Simulation summary

[DFT (r2SCAN)] Pt5InP in P4/mmm: calculated band gap = 0.00 eV
[hybrid DFT (HSE06)] Hf0.259Ti0.741Se2 in P-3m1, random alloy: calculated band gap = 0.34 eV
[DFT (r2SCAN)] WO3 (tungstia) in Pbcm: calculated band gap = 1.90 eV; vs lab value: WO3 (P21/c): band gap 2.6 eV
[DFT (r2SCAN)] CeB2C2 in P4/mbm: calculated band gap = 0.00 eV
[hybrid DFT (HSE06)] NixCu1−xWO4 (x = 0.75) in P2/c, random alloy: calculated band gap = 3.16 eV
[DFT (r2SCAN)] Hf8C4N in R-3m: calculated band gap = 0.00 eV
[hybrid DFT (HSE06)] Mo0.238Cr0.762Si2 in P6222, random alloy: calculated band gap = 1.19 eV
[hybrid DFT (HSE06)] Bi2O2Te0.375Se0.625 in I4/mmm, random alloy: calculated band gap = 0.85 eV